Simulation summary

r2SCAN on r2SCAN+rVV10 geometries run on hydroxylated alpha-phase Al2O3 (0001) with 15.3 × 10¹⁴ bridging OH groups per cm², O atom (in C4FeO4; bonded to C; 3.8 Å above the adsorbate-free surface's top heavy atom; one of 2 alike) of the adsorbed product of the step Fe(CO)5 → Fe(CO)4* + CO, coverage 0.73 per nm² (remark: the product may have lower forms) finished: ground-state Bader charge of O = -1.16 e, spread of the O 1s initial-state shifts across like atoms (highest minus lowest) = 0.07 eV
HSE06-D3//r2SCAN+rVV10 run on MoCl5 adsorbed on chlorinated monoclinic HfO2(-111), with 2.3 terminal Cl and 6.9 bridging Cl per nm², coverage 0.76 per nm², intact (remark: not checked against measurements) finished: ΔE_ads (negative means binding) = -0.82 eV
r²SCAN run on TiSi2 (titanium disilicide) (Cmcm, orthorhombic), vacancy-mediated vanadium diffusion, on Ti's site, paired with a vacancy of Ti, axes a < c < b, rich limits set by the pure elements or spontaneous vacancies, ignoring other compounds (remark: this method missed its lab check; an upper bound; diffusion in real samples may be far faster) finished: diffusion activation energy at the equilibrium vacancy concentration under Ti-rich conditions = 7.54 eV, diffusion activation energy at the equilibrium vacancy concentration under Si-rich conditions = 6.12 eV
RPBE at r2SCAN's lattice run on wurtzite GaN (P63mc), Be on Ga's site, charge -1, C3v symmetry finished: interatomic distance d_Be–N from the defect Be, averaged over 4 adjacent N atoms = 1.807 Å
r2SCAN-D4/SMD//B3LYP-D4 run on cleavage of the Si-N bond in SiF3-NHSiH3 (a Si3N4 model cluster) by aqueous F⁻, 2 further explicit waters, etchant at 1 mol/L, associative path (remark: this method missed its lab check) finished: ΔG_RC relative to isolated reactants (T = 25 °C) = 9.5 kJ/mol, Gibbs energy of activation Δ‡G for TS1 measured from the isolated reactants (formation of the Si-F bond, 25 °C) = 10.9 kJ/mol, Gibbs free energy at 25 °C of adduct intermediate Int1 referenced to the infinitely separated reactants = -50.1 kJ/mol, relative Gibbs energy of the adduct INT2 (25 °C, separated reactants as zero) = -15.6 kJ/mol, free energy at 25 °C of the third activated complex (2 hydrogen transfers) with the separated reactants taken as zero = -14.8 kJ/mol, Gibbs free energy of the third intermediate (adduct) relative to the separated reactants at 25 °C = -68.5 kJ/mol
r2SCAN+rVV10 run on a shorted capacitor of polar (Pca21) Hf0.5Zr0.5O2 (111) between Rh(111) electrodes, 6 cation planes thick, ordered alloy, fcc Rh strained to fit the film, abrupt single-domain model, polarization counted from cubic fluorite, with 1/2 H added for each outermost cation at its top interface, polarized away from the top interface, at the interface that the polarization points toward (remark: not checked against measurements) finished: surface density of contacts between the film's Hf and the electrode's Rh = 13.3 per nm², shortest contact distance between film Hf and electrode Rh atoms = 2.90 Å, average Hf–Rh contact length (Hf in the film, Rh in the electrode) = 3.25 Å
r2SCAN on r2SCAN+rVV10 geometries run on WS2 (2H polytype, P63/mmc) containing 7.7×10²⁰ I atoms per cm³ on 2.08% of its S lattice sites, bulk layered crystal, periodic array of neutral dopants, at the undoped r2SCAN+rVV10 lattice, no spin-orbit coupling (remark: not checked against measurements; its carriers are neither clearly free nor bound) finished: scattering potential of the dopant for conduction electrons (product of cell volume and r.m.s. matrix element, wave vector change 0.66 Å⁻¹, 0.00 eV from the band edge) = 63 eV Å³
r2SCAN+rVV10 run on Sr- and W-codoped o-ZrO2 (Pca2₁), Sr at 6.25% and W at 6.25% of the cation sublattice, stress-free, one quasi-random Zr28Sr2W2O64 cell, uniform polarization reversal with oxygen crossing the cation planes, through Pbcm (remark: this method missed its lab check; real films switch at far lower fields) finished: E_c,int from the path's maximum slope, forward direction = 13.7 MV/cm, intrinsic E_c from the steepest slope of the path (backward) = 13.4 MV/cm
HISS run on HfZrO4 (hafnium zirconate) (Pc, monoclinic), nearest-neighbor V_{O}–Y_{Zr} pair, on the O site with 1 Hf + 2 Zr neighbours at a mean 2.11 Å, net spin 1 μB at charge 0 and 0 μB at charge -1, in a metastable form at charge -1 (remark: the pair isn't bound at some charges; such barriers missed their lab check, and real ones can be far lower) finished: classical electron-capture energy barrier from the crossing of the configuration-coordinate curves, initial charge 0 = 0.06 eV, activation barrier for capture of an electron at charge 0, Marcus model = 0.05 eV
GGA-PBEsol run on Si(100)-(2×1) with the dangling bond of each dimer atom saturated by H, band of the Si-H stretch of SiH bonded to three Si (the higher in wavenumber of 2 such; one mode per cell) at the reacting site after the step Si-H* + Hf(MeCp)2Me(OMe) → Si-Hf(MeCp)2(OMe)* + CH4, 1.2 nm² cell (remark: the product may have lower forms) finished: harmonic frequency = 2126 cm^-1
HSE run on an O vacancy with added S near the interface of amorphous Al2O3 on amorphous SiO2, 0.6 Å into the amorphous Al2O3 from interface 1 (remark: one site in one model; its depth differs with its charge) finished: total spin magnetization in charge state +3 = 1 Bohr magnetons, nearest-neighbor distance of the S atom, to O, charge state +3 = 1.603 Å, Q(S) from IAO analysis, charge state +3 = 0.60 e, peak single-atom spin from Hirshfeld population analysis, on S, in the +3 charge state = 0.68 Bohr magnetons
HSE06 on r2SCAN geometries run on a-InGaO (In:Ga = 1:2), O atom (bonded to 1 In and 2 Ga; 3.33 Å from the defect) at interstitial H (charge +1; as a hydroxyl; nearest metals Ga at 2.4 Å, Ga at 2.5 Å, In at 2.6 Å, Ga at 2.9 Å and In at 3.3 Å) (remark: such values missed their lab check; a learned potential made the glass; includes a lasting rearrangement of the glass) finished: C_Q(¹⁷O) = 5.78 MHz